Computed values

[HSE06] Cl2 Li1 (100) [No. 2], film thickness 17.5 Å (remark: doubtful: it includes the strain energy of another functional's geometry): surface energy = 0.1 J/m2
[r2SCAN] Au1 In1 Te2 (100) [No. 4], film thickness 20.5 Å (remark: doubtful: it includes the strain energy of another functional's geometry): surface energy = 0.0 J/m2
[SevenNet-l3i5 (machine-learned potential)] As2 Mg1 Ni4 (001) [No. 136], film thickness 7.3 Å: surface energy = 1.2 J/m2
[PET-OMAD-S+D3(BJ) (machine-learned potential)] Ag1 S2 Y1 (100) [No. 12], film thickness 13.0 Å: surface energy = 0.7 J/m2
[PBEsol] Ca4 O5 Zn1 (110) [No. 79], film thickness 10.4 Å: surface energy = 1.2 J/m2
[BEEF-vdW] Co4 Fe1 Ni8 (100) [No. 12], film thickness 11.6 Å (remark: doubtful: it includes the strain energy of another functional's geometry): surface energy = 2.5 J/m2
[PBEsol] orthorhombic YVO3 (100), film thickness 11.2 Å: surface energy = 1.5 J/m2
[LDA] Mg1 S3 Se1 Zn3 (11-20) [No. 156], film thickness 7.8 Å (remark: doubtful: it includes the strain energy of another functional's geometry): surface energy = 0.6 J/m2
[r2SCAN] Ag1 Fe1 Y3 (010) [No. 11], film thickness 5.7 Å: surface energy = 1.1 J/m2
[PBEsol] C3 Co1 N3 Sr3 (0001) [No. 176], film thickness 8.0 Å: surface energy = 0.7 J/m2
[CHGNet 0.3.0 (machine-learned potential)] Cu1 F4 Na2 (010) [No. 14], film thickness 4.6 Å: surface energy = 0.3 J/m2
[r2SCAN] Co5 Ir2 (11-20) [No. 166], film thickness 5.2 Å (remark: doubtful: it includes the strain energy of another functional's geometry): surface energy = 2.5 J/m2
[r²SCAN+rVV10] Al4 Ni1 Pt1 Ru2 (110) [No. 123], film thickness 10.6 Å: surface energy = 2.3 J/m2
[PBEsol] As1 Ce1 O1 Ru1 (100) [No. 129], film thickness 8.1 Å: surface energy = 1.6 J/m2
[HSE12] Ti3FeIr2 [P4/mmm], (110) surface, 10.3 Å film (remark: doubtful: it includes the strain energy of another functional's geometry): surface energy = 2.8 J/m2
[r2SCAN] Ba1 Ga5 (11-20) [No. 191], film thickness 9.1 Å: surface energy = 0.6 J/m2
[PBEsol] C2 Hf4 In1 Zn1 (11-20) [No. 187], film thickness 4.9 Å: surface energy = 2.3 J/m2
[MACE-MPA-0 (machine-learned potential)] Hf2Au3 [P4/nmm], (100) surface, 8.8 Å film: surface energy = 1.6 J/m2
[PBEsol] Cu2 Ni3 Ru2 (11-20) [No. 166], film thickness 5.2 Å: surface energy = 2.6 J/m2
[LDA] Al2 Ga3 P4 Sb1 (010) [No. 8], film thickness 3.9 Å (remark: doubtful: it includes the strain energy of another functional's geometry): surface energy = 0.8 J/m2
[LDA] Ga1 In1 Sr1 Zn2 (100) [No. 107], film thickness 8.8 Å (remark: doubtful: it includes the strain energy of another functional's geometry): surface energy = 1.2 J/m2
[MS0] NiAl5 [P-3m1], (10-10) surface, 9.8 Å film (remark: doubtful: it includes the strain energy of another functional's geometry): surface energy = 1.1 J/m2
[LDA] LiGaSi [F-43m], (110) surface, 16.4 Å film: surface energy = 1.1 J/m2
[PBEsol] Sc4AsSe4 [I4/m], (001) surface, 8.1 Å film: surface energy = 0.5 J/m2
[LDA] Ag1 Ga5 Mg4 (101) [No. 123], film thickness 11.9 Å (remark: doubtful: it includes the strain energy of another functional's geometry): surface energy = 0.9 J/m2
[LDA] Co1 Ni2 Sr1 (11-20) [No. 166], film thickness 6.0 Å: surface energy = 2.0 J/m2
[HSE06] Ba1 Ga1 (11-20) [No. 194], film thickness 11.2 Å (remark: doubtful: it includes the strain energy of another functional's geometry): surface energy = 0.5 J/m2
[HISS] Al3 As3 In2 P2 (100) [No. 5], film thickness 13.6 Å (remark: doubtful: it includes the strain energy of another functional's geometry): surface energy = 1.2 J/m2
[LDA] Ag4In [R-3m], (10-11) surface, 7.7 Å film (remark: doubtful: it includes the strain energy of another functional's geometry): surface energy = 0.9 J/m2
[vdW-DF3-opt2] La2 Sb1 (110) [No. 62], film thickness 8.1 Å (remark: doubtful: it includes the strain energy of another functional's geometry): surface energy = 0.9 J/m2
[LDA] K1 Sc1 Se1 Te1 (11-20) [No. 160], film thickness 4.1 Å (remark: doubtful: it includes the strain energy of another functional's geometry): surface energy = 0.4 J/m2
[r²SCAN+SOC] Ag5 Pt1 (110) [No. 123], film thickness 6.0 Å (remark: doubtful: it includes the strain energy of another functional's geometry): surface energy = 1.2 J/m2